Computed values

PBE+D3(BJ) gives rhenium replacing molybdenum (Re_Mo) in WMoSe₄ (#187) (substitution level 1/4) (remark: doubtful) a total spin moment ms of the cell of 0.245 Bohr magnetons and a largest atomic spin magnetic moment of 0.085 Bohr magnetons.

DFT (LDA) gives neutral arsenic on the indium site (As_In) in Pt₁₀In₂AsP (#47) (simulation box of 28 atoms) an average DOS within approximately ±0.4 eV of the Fermi level of 0.313 states/eV per atom.

DFT-PBEsol predicts that a thin film exposing the (111) face of MnPt₃ (about 9 Å thick, with molybdenum in place of the outermost manganese) has a calculated band gap of 0.00 eV.

SevenNet-0 (machine-learned potential) gives a (112̄0) slab of GeSi₂C₂Sn (#156) (7.0 Å thick) a surface energy σ of 0.67 J/m^2.

PBE+D3(BJ) gives RuPd₄AlI₂ (#139) an average volume per atom of 19.6 Å³ per atom.

HSE06@PBE predicts that GeSiO₄ (#109) has a calculated Eg^dir of 4.857 eV.

WC predicts that TiTa₃Al₂C₂ (#156) has an average DOS within approximately ±0.4 eV of the Fermi level of 0.333 states/eV per atom.

r²SCAN+rVV10 predicts that a two-dimensional structure of ZrSe₃ (#11) (2L) has a conduction band minimum below the vacuum level of 5.38 eV.

DFT-HSE06 predicts that neutral magnesium on the titanium site (Mg_Ti) in a sheet of MgTiO₃ (simulation box of 30 atoms) (remark: doubtful) has an IP of 4.90 eV.

DFT-PBE gives a neutral phosphorus vacancy (V_P) (site 2 of 2) in anti-bixbyite Mg₃P₂ (simulation box of 40 atoms) an average outward movement of the atoms coordinating the defect site of -0.032 angstrom and a maximum atomic displacement in the host lattice of 0.170 angstrom.

DFT-PBE predicts that a neutral yttrium vacancy (V_Y) in Li₃YBi₂ (#164) (36-atom supercell, elemental reference states) has a formation energy of 3.44 eV.

DFT-PBEsol predicts that a (110) slab of Ru₂ZnGe (#123) (4.2 Å thick) has an average DOS within approximately ±0.2 eV of the Fermi level of 1.420 states/eV per atom.